A metal with a share of the trapped electrons at interstitial H (charge -1; with two electrons trapped on metals) in amorphous Ga-Zn-O with Ga:Zn = 2:1 was studied in LAK ΔSCF on r²SCAN geometries (remark: not checked against measurements; a learned potential made the glass; most sites include a lasting rearrangement of the glass; most sites are probably less stable than at charge +1), where its dispersion (1 s.d.) of gallium 2p core-level shifts among the 7 such sites occupied by gallium equals 0.23 eV.
Within LAK ΔSCF on r²SCAN geometries, a metal with a share of the trapped electrons at an O vacancy holding one H (charge -1; with two electrons trapped on metals) in amorphous Ga2O3 (remark: not checked against measurements; a learned potential made the glass; some sites include a lasting rearrangement of the glass; most sites are probably less stable than at charge +1) is found to have a dispersion (1 s.d.) of gallium 2p core-level shifts among the 22 such sites occupied by gallium of 0.31 eV.
The nearest metal to an H on metal at an O vacancy holding one H (charge -1; with two electrons trapped on metals) in amorphous InGaZnO$_4$ quenched at 3 K/ps was studied in HSE06 ΔSCF on r²SCAN geometries (remark: not checked against measurements; a learned potential made the glass; most sites may ionize in a larger cell; some sites include a lasting rearrangement of the glass; most sites are probably less stable than at charge +1), where its dispersion (1 s.d.) of gallium 2p core-level shifts among the 6 such sites occupied by gallium equals 0.33 eV.
Within r²SCAN ΔSCF, the nearest metal to an H on metal at an O vacancy holding one H (charge -1; with two electrons trapped on metals) in amorphous oxide with a metal composition of In:Ga:Zn = 2:3:1 (remark: not checked against measurements; a learned potential made the glass; most sites may ionize in a larger cell; some sites include a lasting rearrangement of the glass; most sites are probably less stable than at charge +1) is found to have a dispersion (1 s.d.) of gallium 2p core-level shifts among the 6 such sites occupied by gallium of 0.24 eV.
A metal with a share of the trapped electrons at an O vacancy holding one H (charge -1; with two electrons trapped on metals) in amorphous oxide with a metal composition of In:Ga:Zn = 3:1:1 was studied in r²SCAN ΔSCF (remark: not checked against measurements; a learned potential made the glass; most sites may ionize in a larger cell; some sites include a lasting rearrangement of the glass; most sites are probably less stable than at charge +1), where its dispersion (1 s.d.) of gallium 2p core-level shifts among the 5 such sites occupied by gallium equals 0.29 eV and its dispersion (1 s.d.) of indium 3d core-level shifts among the 10 such sites occupied by indium equals 0.27 eV.
A metal with a share of the trapped electrons at interstitial H (charge -1; with two electrons trapped on metals) in amorphous oxide with a metal composition of In:Ga:Zn = 1:2:1 was studied in r²SCAN ΔSCF (remark: not checked against measurements; a learned potential made the glass; some sites may ionize in a larger cell; most sites include a lasting rearrangement of the glass; most sites are probably less stable than at charge +1), where its dispersion (1 s.d.) of gallium 2p core-level shifts among the 8 such sites occupied by gallium equals 0.34 eV and its dispersion (1 s.d.) of indium 3d core-level shifts among the 14 such sites occupied by indium equals 0.30 eV.
The nearest metal to an H on metal at an O vacancy holding one H (charge +1) in amorphous oxide with a metal composition of In:Ga:Zn = 5:1:6 was studied in HSE06 ΔSCF on r²SCAN geometries (remark: not checked against measurements; a learned potential made the glass), where its dispersion (1 s.d.) of gallium 2p core-level shifts among the 4 such sites occupied by gallium equals 0.20 eV and its dispersion (1 s.d.) of indium 3d core-level shifts among the 4 such sites occupied by indium equals 0.11 eV.
The nearest metal to an H on metal at an O vacancy holding one H (charge -1; with two electrons trapped on metals) in amorphous In-Ga-O with In:Ga = 1:2 was studied in r²SCAN ΔSCF (remark: not checked against measurements; a learned potential made the glass; some sites may ionize in a larger cell; most sites are probably less stable than at charge +1), where its dispersion (1 s.d.) of gallium 2p core-level shifts among the 4 such sites occupied by gallium equals 0.32 eV.
Within LAK ΔSCF on r²SCAN geometries, a metal with a share of the trapped electrons at interstitial H (charge -1; with two electrons trapped on metals) in amorphous Ga-Zn-O with Ga:Zn = 1:1 (remark: not checked against measurements; a learned potential made the glass; some sites may ionize in a larger cell; most sites include a lasting rearrangement of the glass; most sites are probably less stable than at charge +1) is found to have a dispersion (1 s.d.) of gallium 2p core-level shifts among the 6 such sites occupied by gallium of 0.33 eV and a dispersion (1 s.d.) of zinc 2p core-level shifts among the 10 such sites occupied by zinc of 0.40 eV.
Within r²SCAN ΔSCF, the nearest metal to an H on metal at an O vacancy holding one H (charge +1) in amorphous Ga-Zn-O with Ga:Zn = 5:1 (remark: not checked against measurements; a learned potential made the glass; some sites include a lasting rearrangement of the glass) is found to have a dispersion (1 s.d.) of gallium 2p core-level shifts among the 6 such sites occupied by gallium of 0.18 eV.
The nearest metal to an H on metal at interstitial H (charge -1) in amorphous oxide with a metal composition of In:Ga:Zn = 2:2:1 was studied in r²SCAN ΔSCF (remark: not checked against measurements; a learned potential made the glass; some sites include a lasting rearrangement of the glass; most sites probably have a lower form), where its dispersion (1 s.d.) of gallium 2p core-level shifts among the 10 such sites occupied by gallium equals 0.26 eV and its dispersion (1 s.d.) of zinc 2p core-level shifts among the 7 such sites occupied by zinc equals 0.37 eV.
The metal atom (of those within 4 Å) whose 1s level changes most at an O vacancy (charge +2) in amorphous In-Ga oxide (In:Ga = 1:5) was studied in r²SCAN ΔSCF (remark: not checked against measurements; a learned potential made the glass; some sites include a lasting rearrangement of the glass), where its dispersion (1 s.d.) of gallium 2p core-level shifts among the 6 such sites occupied by gallium equals 0.27 eV.
The nearest metal to an H on metal at an O vacancy holding one H (charge +1) in amorphous In-Ga-Zn oxide (In:Ga:Zn = 1:1:4) was studied in HSE06 ΔSCF on r²SCAN geometries (remark: not checked against measurements; a learned potential made the glass; some sites include a lasting rearrangement of the glass), where its dispersion (1 s.d.) of gallium 2p core-level shifts among the 5 such sites occupied by gallium equals 0.20 eV and its dispersion (1 s.d.) of zinc 2p core-level shifts among the 6 such sites occupied by zinc equals 0.16 eV.
Within HSE06 ΔSCF on r²SCAN geometries, a metal with a share of the trapped electrons at an O vacancy holding one H (charge -1; with two electrons trapped on metals) in amorphous In-Ga-Zn oxide (In:Ga:Zn = 2:1:2) (remark: not checked against measurements; a learned potential made the glass; most sites may ionize in a larger cell; some sites aren't minima in HSE06; some sites include a lasting rearrangement of the glass; most sites are probably less stable than at charge +1) is found to have a dispersion (1 s.d.) of gallium 2p core-level shifts among the 5 such sites occupied by gallium of 0.12 eV.
The metal atom (of those within 4 Å) whose 1s level changes most at an O vacancy (charge +2) in amorphous oxide with a metal composition of In:Ga:Zn = 1:4:1 was studied in LAK ΔSCF on r²SCAN geometries (remark: not checked against measurements; a learned potential made the glass; some sites include a lasting rearrangement of the glass), where its dispersion (1 s.d.) of gallium 2p core-level shifts among the 6 such sites occupied by gallium equals 0.29 eV.
A metal with a share of the trapped electrons at interstitial H (charge -1; with two electrons trapped on metals) in amorphous oxide with a metal composition of In:Ga:Zn = 1:3:6 was studied in HSE06 ΔSCF on r²SCAN geometries (remark: not checked against measurements; a learned potential made the glass; some sites include a lasting rearrangement of the glass; most sites are probably less stable than at charge +1), where its dispersion (1 s.d.) of gallium 2p core-level shifts among the 5 such sites occupied by gallium equals 0.09 eV.
The metal atom (of those within 4 Å) whose 1s level changes most at interstitial H (charge +1) in amorphous Ga-Zn-O with Ga:Zn = 1:2 was studied in r²SCAN ΔSCF (remark: not checked against measurements; a learned potential made the glass; most sites include a lasting rearrangement of the glass), where its dispersion (1 s.d.) of gallium 2p core-level shifts among the 5 such sites occupied by gallium equals 0.27 eV.
A metal with a share of the trapped electrons at interstitial H (charge -1; with two electrons trapped on metals) in amorphous oxide with a metal composition of In:Ga:Zn = 2:1:1 was studied in r²SCAN ΔSCF (remark: not checked against measurements; a learned potential made the glass; some sites may ionize in a larger cell; some sites aren't minima in HSE06; most sites include a lasting rearrangement of the glass; most sites are probably less stable than at charge +1), where its dispersion (1 s.d.) of gallium 2p core-level shifts among the 5 such sites occupied by gallium equals 0.27 eV.
The metal atom (of those within 4 Å) whose 1s level changes most at interstitial H (charge +1) in amorphous In-Ga-O with In:Ga = 1:1 was studied in LAK ΔSCF on r²SCAN geometries (remark: not checked against measurements; a learned potential made the glass; some sites include a lasting rearrangement of the glass), where its dispersion (1 s.d.) of gallium 2p core-level shifts among the 6 such sites occupied by gallium equals 0.31 eV and its dispersion (1 s.d.) of indium 3d core-level shifts among the 10 such sites occupied by indium equals 0.24 eV.